Calculated properties

- Ga2Zn4Y in Cmmm, No. 65: r2SCAN wavelength of the dip in reflectivity 420 nm, dip reflectance 59 %
- NiCo in C2/m, No. 12: r2SCAN wavelength of the dip in reflectivity 540 nm, dip reflectance 60 %
- AlCuMg in Cmcm, No. 63: r2SCAN wavelength of the dip in reflectivity 700 nm, dip reflectance 66 %
- InRhMg3 in Cmcm, No. 63: r2SCAN wavelength of the dip in reflectivity 480 nm, dip reflectance 51 %